{"formula": "2-MnP4", "sg": "P-1", "case": "(010) face, 5.4 Å film", "xc": "DFT (PBE)", "remark": "doubtful", "work function [eV]": 5.35}
{"formula": "TaSe2", "case": "substitutional P on the Se site in a sheet, 1 in 24", "xc": "DFT (PBE)", "work function [eV]": 5.42}